Sc5Ge3 (10-10) (P6_3/mcm) on TaN (10-10) (P-62m)
functional: r2SCAN+rVV10
separation work: 3.79 J m-2
minimum interfacial distance: 2.08 Å
contact potential difference: -0.672 eV

Ho (0001) (P6_3/mmc) on Li2CN2 (101) (I4/mmm)
functional: r2SCAN+rVV10
remark: this method failed a lab check: work of separation
separation work: 0.725 J m-2

HfSe3 (001) (P2_1/m) on CuGaS2 (110) (I-42d)
functional: r2SCAN+rVV10
separation work: 0.352 J m-2
minimum interfacial distance: 2.71 Å
interface dipole (ID): 0.0446 eV

CaF2 (111) (Fm-3m) on ZrS2 (0001) (P-3m1)
functional: r2SCAN+rVV10
separation work: 0.290 J m-2
minimum interfacial distance: 3.24 Å
interface dipole (ID): 0.429 eV

Ta (110) (Im-3m) on RbF (100) (Fm-3m), coincidence cell 2
functional: r2SCAN+rVV10
remark: this method failed a lab check: work of separation
separation work: 0.424 J m-2

Na (110) (Im-3m) on RuIn3 (101) (P4_2/mnm)
functional: r2SCAN+rVV10
remark: this method failed a lab check: work of separation
separation work: 1.31 J m-2

Cmm2 V2MoO8(010) on R-3c Al2O3(0001)
functional: r2SCAN+rVV10
separation work: 1.00 J m-2
minimum interfacial distance: 1.83 Å
interface dipole (ID): 0.489 eV

Pd (100) (Fm-3m) on TiO2 (101) (I4_1/amd), coincidence cell 3
functional: r2SCAN+rVV10
remark: this method failed a lab check: work of separation
separation work: 1.10 J m-2

LaGa2 (10-12) (P6/mmm) on BaMg2P2 (10-11) (P-3m1)
functional: r2SCAN+rVV10
remark: this method failed a lab check: work of separation
separation work: 1.05 J m-2

SrCuAs (10-10) (P6_3/mmc) on MoTe2 (0001) (P6_3/mmc)
functional: r2SCAN+rVV10
separation work: 0.481 J m-2
minimum interfacial distance: 2.47 Å
interface dipole (ID): -0.515 eV

LiB3O5 (210) (Pna2_1) on ZnO (11-20) (P6_3mc)
functional: r2SCAN+rVV10
separation work: 1.06 J m-2
minimum interfacial distance: 1.40 Å
interface dipole (ID): 0.431 eV

Fm-3m PbSe(100) on R-3m GeSb2Te4(0001), fit 2
functional: r2SCAN+rVV10
separation work: 0.346 J m-2
minimum interfacial distance: 3.49 Å
interface dipole (ID): -0.00938 eV

Pm-3m NiAl(110) on Pnma LaAsTe(001)
functional: r2SCAN+rVV10
remark: this method failed a lab check: work of separation
separation work: 1.28 J m-2

VFeSb (110) (F-43m) on BeTe (110) (F-43m)
functional: r2SCAN+rVV10
separation work: 2.10 J m-2
minimum interfacial distance: 2.46 Å
interface dipole (ID): 0.302 eV

ZnSe (100) (F-43m) on SrO (100) (Fm-3m)
functional: r2SCAN+rVV10
separation work: 0.860 J m-2
minimum interfacial distance: 1.94 Å
interface dipole (ID): 2.62 eV

F-43m HoAuSn(110) on P3221 SiO2(01-11)
functional: r2SCAN+rVV10
separation work: 1.80 J m-2
minimum interfacial distance: 2.11 Å
interface dipole (ID): -0.0520 eV

R-3m NaTmS2(10-14) on I41/a SrZnF4(001)
functional: r2SCAN+rVV10
separation work: 1.12 J m-2
minimum interfacial distance: 2.13 Å
interface dipole (ID): -0.562 eV

I-4 ZnIn2Se4(100) on Pm-3m BaSnO3(100)
functional: r2SCAN+rVV10
separation work: 0.304 J m-2
minimum interfacial distance: 2.84 Å
interface dipole (ID): -0.610 eV

CaPtF6 (01-12) (R-3) on GaN (11-20) (P6_3mc)
functional: r2SCAN+rVV10
separation work: 0.870 J m-2
minimum interfacial distance: 2.11 Å
interface dipole (ID): 0.508 eV

SrIn2P2 (0001) (P6_3/mmc) on Al2O3 (01-12) (R-3c), coincidence cell 2
functional: r2SCAN+rVV10
separation work: 0.820 J m-2
minimum interfacial distance: 2.22 Å
interface dipole (ID): 0.904 eV

Si (100) (Fd-3m) on TaON (111) (P2_1/c), coincidence cell 2
functional: r2SCAN+rVV10
separation work: 1.37 J m-2
minimum interfacial distance: 1.70 Å
interface dipole (ID): -0.00747 eV

Tl (0001) (P6_3/mmc) on RuO2 (110) (P4_2/mnm), coincidence cell 2
functional: r2SCAN+rVV10
separation work: 1.35 J m-2
minimum interfacial distance: 2.25 Å
contact potential difference: -1.98 eV

ScAl3 (110) (Pm-3m) on Ge3N4 (10-10) (P31c)
functional: r2SCAN+rVV10
remark: this method failed a lab check: work of separation
separation work: 4.00 J m-2

AuSn4 (010) (Ccce) on PbTe (100) (Fm-3m)
functional: r2SCAN+rVV10
remark: this method failed a lab check: work of separation
separation work: 0.545 J m-2

SrSe (100) (Fm-3m) on AlGaAs2 (100) (P-4m2) [zincblende (110)]
functional: r2SCAN+rVV10
separation work: 0.405 J m-2
minimum interfacial distance: 2.50 Å
interface dipole (ID): -1.40 eV

Al (100) (Fm-3m) on Ti4O5 (001) (I4/m)
functional: r2SCAN+rVV10
separation work: 1.74 J m-2
minimum interfacial distance: 2.38 Å
contact potential difference: 2.47 eV

Im-3m Li(110) on I4/mmm MoSi2(101), fit 3
functional: r2SCAN+rVV10
separation work: 2.32 J m-2
minimum interfacial distance: 2.50 Å
contact potential difference: -1.88 eV

TiSi2 (010) (Fddd) on V6Si5 (110) (Ibam)
functional: r2SCAN+rVV10
separation work: 3.64 J m-2
minimum interfacial distance: 2.35 Å
contact potential difference: -0.353 eV

PtS (101) (P4_2/mmc) on CsPbF3 (100) (Pm-3m)
functional: r2SCAN+rVV10
separation work: 0.632 J m-2
minimum interfacial distance: 2.13 Å
interface dipole (ID): 2.06 eV

TmN (100) (Fm-3m) on ZnAs (100) (Pbca)
functional: r2SCAN+rVV10
separation work: 0.728 J m-2
minimum interfacial distance: 1.98 Å
interface dipole (ID): -1.48 eV

Sb2Te (0001) (P-3m1) on Ni3Sn4 (001) (C2/m)
functional: r2SCAN+rVV10
separation work: 1.02 J m-2
minimum interfacial distance: 2.47 Å
contact potential difference: -0.00276 eV

Ba2ZnAs2 (010) (Ibam) on InGaO3 (10-12) (P6_3/mmc)
functional: r2SCAN+rVV10
separation work: 1.04 J m-2
minimum interfacial distance: 2.48 Å
interface dipole (ID): -2.92 eV